First-principles data

1. Zr3Pt3ZnAl2 [No. 38]: r²SCAN elastic constant (C44) 72.1 GPa, elastic constant (C55) 88.3 GPa, elastic constant (C66) 87.9 GPa
2. SrZrSi2O7 [No. 14]: r²SCAN elastic constant (C11) 206 GPa, elastic constant (C12) 66.4 GPa, elastic constant (C13) 71.0 GPa, elastic constant (C22) 141 GPa, elastic constant (C23) 89.3 GPa, elastic constant (C33) 180 GPa
3. Ba2Mn2PO3F7 [No. 14]: r²SCAN+U elastic constant (C46) 1.5 GPa
4. Y6MgAl5 [No. 65]: r²SCAN elastic constant (C44) 69.3 GPa, elastic constant (C55) 70.7 GPa, elastic constant (C66) 18.8 GPa